crystal & system & method & remark & C_Q(⁷¹Ga) [MHz] \\
\hline
amorphous InGaZnO4 of low density (5.53 g/cm³) & Ga atom (bonded to 4 O; 2.94 Å from the defect) at interstitial H (charge -1; as a hydroxyl; nearest metals Zn at 2.4 Å, Zn at 2.4 Å, Ga at 2.5 Å, In at 2.9 Å and Ga at 2.9 Å) & HSE06 on r2SCAN geometries & such values missed their lab check; a learned potential made the glass; metals trap two of the electrons, and in HSE06 such forms are almost never as stable as charge +1; includes a lasting rearrangement of the glass & -18.0 \\